Computed values

Compound & Symmetry & Case & Theory & Remark & Formation energy [eV] \\
\hline
PdTaNbS6 & Cm & neutral S vacancy (site 2 of 6), 27-atom cell, from the pure elements & DFT-LDA & doubtful: it includes the strain energy of another functional's geometry & 3.05 \\
ferroelectric sodium nitrite & - & neutral Na self-interstitial (Naᵢ), 32-site supercell, all Δμ = 0 relative to the elemental phases & DFT (r2SCAN) & doubtful & -0.19 \\
Zr₂HfS₆ & P3̄m1, No. 164 & neutral antisite Zr on the Hf sublattice (ZrHf), 36-site supercell, all Δμ = 0 relative to the elemental phases & r2SCAN+D3(BJ) & - & 0.08 \\
Nb2MoSi6 & C222 & neutral Mo vacancy, 36-atom cell, from the pure elements & DFT (PBEsol) & - & 3.64 \\
ordered W₀.₅Mo₀.₅S₂ & P6̄m2, No. 187 & neutral W vacancy defect (VW), 24-site supercell, all Δμ = 0 relative to the elemental phases & PBE+D3(BJ) & - & 6.42 \\
ordered Rb₀.₅Na₀.₅F & R3̄m, No. 166 & neutral Na self-interstitial (Naᵢ), 28-site supercell, all Δμ = 0 relative to the elemental phases & DFT (PBEsol) & doubtful: it includes the strain energy of another functional's geometry & 2.47 \\
rutile cobaltous fluoride & - & neutral Co vacancy defect (VCo), -1.6% biaxial (001) strain, 24-atom supercell, F-rich conditions & PW91 & doubtful: it includes the strain energy of another functional's geometry & -4.49 \\
Ta6In5 & P63/mmc & neutral In vacancy (next to 9 Ta), 44-atom cell, Ta-rich & PET-MAD-S 1.6 (machine-learned potential) & - & 3.35 \\
Cd₃Sc & P6₃/mmc, No. 194 & neutral Sc vacancy defect (VSc), 24-atom supercell, Cd-rich conditions & PET-OMAD-S (machine-learned potential) & - & 0.57 \\
AgZr₃ & Pm3̄m, No. 221 & neutral O at an interstitial site (Oᵢ), 32-atom supercell, Zr-rich conditions & DFT (PBE) & doubtful: it includes the strain energy of another functional's geometry & -5.10 \\
rocksalt indium monophosphide & - & neutral antisite In on the P sublattice (InP), 32-atom supercell, In-rich conditions & DFT (PBEsol) & - & 0.22 \\
ordered Si₀.₅Ge₀.₅ & Pmma, No. 51 & neutral Si vacancy defect (VSi), biaxial ε∥ = +3% in (010) ({110} in cubic indices), 32 atoms/cell, Si-rich chemical potentials & DFT-LDA & doubtful: it includes the strain energy of another functional's geometry & 3.48 \\
zirconium(III) nitride & P6₃/mmc, No. 194 & neutral H at an interstitial site (Hᵢ), 36-atom supercell, Zr-rich conditions & DFT (r2SCAN) & doubtful: it includes the strain energy of another functional's geometry & 0.50 \\
TiWSiGe & Pmm2, No. 25 & neutral antisite Ge on the W sublattice (GeW), 32-site supercell, all Δμ = 0 relative to the elemental phases & DFT (r2SCAN) & - & 1.16 \\
hexagonal niobium diboride & - & neutral Nb vacancy defect (VNb), 24-atom supercell, Nb-rich conditions & MACE-MPA-0 (machine-learned potential) & - & 3.33 \\
CdZnSe2 & P3m1 & neutral Cd vacancy (site 1 of 2), 32-atom cell, from the pure elements & RPBE & doubtful: it includes the strain energy of another functional's geometry & 1.88 \\